DFT results

ZrMn6GaPb5 in P-6m2 by DFT-r2SCAN (remark: not the ground state) → DOS within ~0.4 eV of EF 0.591 states/eV per atom, spin polarisation in the vicinity of the Fermi level -22.71 %, G_Hill 35.76 GPa, Young's modulus (Voigt–Reuss–Hill average) 89.29 GPa, stiffness matrix element C11 112.3 GPa, stiffness matrix element C12 34.58 GPa
Sn3InAu3 in R-3 by DFT-HSE06 → DOS within ~0.4 eV of EF 0.364 states/eV per atom
CdZn2Co6Si3 in Cmmm by DFT-PBEsol → DOS within ~0.4 eV of EF 0.588 states/eV per atom
MoW3Te8 in P-1 by optB88-vdW → DOS within ~0.4 eV of EF 0.270 states/eV per atom
Ru8Mn4SbAs3 in Pm-3m, -2.25% [001] uniaxial strain by vdW-DF → DOS within ~0.4 eV of EF 0.600 states/eV per atom, spin polarisation in the vicinity of the Fermi level 76.91 %, largest atomic spin magnetic moment 3.355 Bohr magnetons
Cr6Fe7 in R-3m by DFT-PBEsol (remark: doubtful) → DOS within ~0.4 eV of EF 1.361 states/eV per atom, spin polarisation in the vicinity of the Fermi level 0.81 %, largest atomic spin magnetic moment 0.759 Bohr magnetons
Al2Mn2La2C in C2/m, alternating spin-up and spin-down (010) planes by DFT-r2SCAN → DOS within ~0.4 eV of EF 0.644 states/eV per atom, largest atomic spin magnetic moment 2.810 Bohr magnetons
CoNi4Si10 in C2/m, -3% uniaxial strain along [001], other dimensions held by DFT-r2SCAN → DOS within ~0.4 eV of EF 0.187 states/eV per atom, strain energy Es 13.24 meV per atom, stress along the uniaxial loading direction (positive for tension) -11.22 GPa